Q: What does r2SCAN+rVV10 give for a (2 0 1)-oriented surface of Ca3MgNi2 (space group C2/m, No. 12) (outermost layer Ca, subsurface Mg and 2 Ni and, on the other side, outermost layer Ca, subsurface Ca and Ni)?
A: The surface energy averaged over both terminations is 0.67 J m⁻² and the mean tensile surface stress τ (in-plane average) is 0.0 N/m.

Task: estimate the r2SCAN+rVV10 with HSE06 band edges result for an O_Te center in Cs2Te2 (space group Pbam, No. 55) (remark: further charges may be stable).
Answer: number of unpaired electrons in the +1 charge state 1 and number of unpaired electrons in the 0 charge state 0.00

Q: What does r2SCAN with HSE06 band edges give for a V_Se center in Zn2SeS (space group P3m1, No. 156)?
A: The zero-phonon line for hole capture in charge state +1 is 1.61 eV, the lattice relaxation energy for hole capture by the +1 charge state is 1.18 eV, the average phonon energy for hole capture in charge state +1 is 14 meV, the S (Huang–Rhys, lower bound) for h⁺ capture at q = +1 is 82.5 and the ΔE_b (classical, nonradiative hole capture, q = +1) is 0.04 eV.

Q: What does r2SCAN with HSE06 band edges give for interstitial Zr in K2Zr(BO3)2 (space group R-3m) (in the growth that favours it most) (remark: further charges may be stable)?
A: The formation energy at the VBM for charge state +4 is -4.17 eV, the formation energy at the VBM for charge state +3 is -2.51 eV, the formation energy at the VBM for charge state +2 is 0.07 eV, the formation energy at the VBM for charge state +1 is 3.51 eV and the formation energy at the VBM for charge state 0 is 8.29 eV.

Task: estimate the r2SCAN+U result for a (1 0 0)-oriented surface of Sr2CoTaO6 (space group Fm-3m, No. 225) (outermost layer CoTaO4, subsurface Sr2O2, from the bulk band edges).
Answer: CBM depth below vacuum 3.84 eV

Task: estimate the r²SCAN result for a (1 1 0)-oriented surface of brownmillerite-type Ca2MnGaO5 (space group Ima2, No. 46) (outermost layer a half-occupied layer of Mn, subsurface CaO).
Answer: surface energy σ 1.47 J m⁻²

Q: What does HSE give for a (10-11)-oriented surface of Cs3Cr2Br9 (space group P63/mmc, No. 194) (outermost layer Br, subsurface Cs, from the bulk band edges)?
A: The CBM depth below vacuum is 3.65 eV.

Q: What does r²SCAN give for a (0 1 0)-oriented surface of PrRhSi2 (space group Cmcm, No. 63) (outermost layer Si, subsurface Pr)?
A: The surface energy σ is 1.61 J m⁻².

Task: estimate the r²SCAN result for B1 HfC.
Answer: N(E_F) including spin-orbit coupling 0.12 per eV per atom and atomisation energy per atom including spin-orbit effects 7.91 eV atom⁻¹
In experiments on it, the cohesive energy is 8.225 eV per atom (NaCl type).

Task: estimate the r²SCAN result for a (0 0 1)-oriented surface of ε1-Cu3Ge (outermost layer CuGe, subsurface 2 Cu).
Answer: isotropic surface stress f (tensile positive) 2.0 N/m

Task: estimate the r2SCAN+rVV10 result for EuYbH2I2 (space group P4mm, No. 99).
Answer: net magnetic moment of the monolayer 7 μB per formula unit, monolayer thickness excluding van der Waals radii 5.68 angstrom, relaxation strain of the exfoliated layer -0.5 %, interlayer d-spacing of the bulk 8.68 angstrom and shortest distance between atoms in adjacent layers 4.21 angstrom

Task: estimate the r2SCAN+rVV10 result for a (2 0 -1)-oriented surface of SrLaO (space group C2/m, No. 12) (outermost layer O, subsurface SrLa).
Answer: surface energy σ 0.55 J m⁻²

Q: What does r²SCAN give for a (11-21)-oriented surface of YRhIn (space group P-62m, No. 189) (outermost layer RhIn, subsurface Y)?
A: The work function is 3.98 eV.

Task: estimate the r2SCAN+U result for a (0 0 1)-oriented surface of BiNiO(AsO4) (space group P-1, No. 2) (outermost layer a half-occupied layer of BiO, subsurface a half-occupied layer of BiO and O).
Answer: energy separation of unfilled surface states below the conduction-band bottom 0.38 eV and isotropic surface stress f (tensile positive) 1.1 N/m

Task: estimate the r2SCAN+rVV10 with HSE06 band edges result for a N_Se center in Zr2SeS3 (space group C2/m, No. 12) (in the growth that favours it most).
Answer: midgap formation energy 1.10 eV

Q: What does r²SCAN give for a neutral V_La center in LaInO3 (space group P63cm, No. 185) (site 2a at 0 0 0, La-rich)?
A: The defect formation energy is 13.95 eV.